Computed values

Fe_Ge in Ba₂GeSe₄ (#11) (1 of 4 replaced) was studied in DFT-LDA, where its net spin moment of the cell equals 4 μB and its largest spin moment on one atom equals 2.879 μB.
Within HSE06 hybrid DFT, the NiPt₄Fe₄ (100) surface (#139) (film thickness 8.1 Å) is found to have a density of states within about 0.2 eV of the Fermi level of 0.430 states/eV per atom, a spin polarisation near the Fermi level of -39.34 % and a largest spin moment on one atom of 3.434 μB.
C_O (site 8 of 9) in Magnéli phase Ti₅O₉ (1 of 18 replaced) was studied in r2SCAN meta-GGA, where its lattice constant a equals 5.626 Å, its lattice constant b equals 7.092 Å, its lattice constant c equals 8.462 Å, its mean distance from the doped site to its 3 nearest neighbours equals 1.898 Å and its change in volume per atom equals 0.336 %.
Within rev-vdW-DF2, Mo₃S₂Se₄ (#8) (remark: doubtful) is found to have a mean electron mass of 0.62 m_e.
TlFrCl₃ (#225) was studied in PET-MAD-S 1.6+D3(BJ) (machine-learned potential), where its shear modulus (Hill average) equals 9.72 GPa, its Young's modulus (Hill average) equals 25.99 GPa, its elastic constant C11 equals 50.30 GPa, its elastic constant C12 equals 14.62 GPa, its elastic constant C44 equals 6.32 GPa and its Poisson's ratio (Hill average) equals 0.337.
The (010) surface of NbNiGe (Pnma) (7.5 Å film) was studied in HSE06 hybrid DFT (remark: doubtful: it includes the strain energy of another functional's geometry), where its surface energy equals 2.54 J/m2.
NbZr₃C₂N₂ (#166) was studied in DFT (PBEsol), where its volume equals 11.8 Å³/atom.
Al_Fe (15-fold site) in xifengite (Fe₅Si₃) (1 of 20 replaced) was studied in DFT (PBEsol) (remark: doubtful), where its net spin moment of the cell equals 24.96 μB.
Within r2SCAN meta-GGA, Sn_Ru in CuRuO₄ (#30) (1 of 4 replaced) (remark: doubtful: a missing or small moment may come from starting with too little spin, or none) is found to have a substitution energy of -0.51 eV.
the Ge₂SbTe₄ (110) surface (#12) (film thickness 7.8 Å) was studied in DFT (PBEsol), where its work function equals 4.77 eV.
Within r2SCAN+rVV10, the (10-10) surface of kotulskite (PdTe) (#194) (film thickness 3.6 Å) is found to have a work function of 4.85 eV.
ZnSi₂O₅ (#63) was studied in DFT (PBEsol) (remark: without LO-TO splitting), where its top optical phonon equals 902 cm-1.
Within rev-vdW-DF2, AgCu4 (C2/m) is found to have a density of states within about 0.2 eV of the Fermi level of 0.293 states/eV per atom.
VScO₃ (#161) was studied in PET-OMat-S (machine-learned potential), where its transverse speed of sound in a polycrystal equals 3.925 km/s and its elastic Debye temperature equals 585.3 K.
Within r2SCAN meta-GGA, the AgPt₄ (001) surface (#12) (film thickness 12.0 Å) is found to have a density of states within about 0.2 eV of the Fermi level of 1.373 states/eV per atom.
the AgCo₂ (10-10) surface (#164) (film thickness 4.5 Å) was studied in DFT (PBEsol), where its theoretical band gap equals 0.00 eV.
ZnPd₂Mg₆ (#164) was studied in DFT (PBEsol), where its theoretical band gap equals 0.00 eV.
Within HSE03, the ordered Mg₀.₂₅Cd₀.₇₅S₀.₅Se₀.₅ (11-20) surface (#160) (film thickness 6.3 Å) is found to have an ionization energy of 6.24 eV.
Within HSE06+D3(BJ), Ta_Zr (site 1 of 2) in ordered ZrPtSe₃.₅Te₀.₅ (#156) (1 of 6 replaced) is found to have a density of states within about 0.4 eV of the Fermi level of 0.161 states/eV per atom.
Within r2SCAN+D3(BJ)-ATM, Ge_In (site 1 of 2) in Al₂GaIn₃Sb₆ (#3) (1 of 6 replaced) (remark: doubtful) is found to have a substitution energy of 1.22 eV.
Zn_Co in Co₂SrPAs (#107) (1 of 10 replaced) was studied in r2SCAN meta-GGA, where its density of states within about 0.4 eV of the Fermi level equals 0.540 states/eV per atom, its spin polarisation near the Fermi level equals 5.54 %, its net spin moment of the cell equals 7.353 μB and its largest spin moment on one atom equals 1.090 μB.
Within r2SCAN+rVV10, Nb substituting for Pt (site 5 of 5) in Pt5Se9Te (P1) (1 in 10) is found to have a substitution energy of -0.44 eV.
the Cu₄Ni₄Rh (001) surface (#139) (film thickness 5.3 Å) was studied in HSE06 hybrid DFT (remark: doubtful: it includes the strain energy of another functional's geometry), where its surface energy equals 1.08 J/m2.
Within r2SCAN+SOC, ZnSnBi2 (I-42d) (remark: doubtful: it includes the strain energy of another functional's geometry) is found to have an energy of formation of 0.06 eV/atom.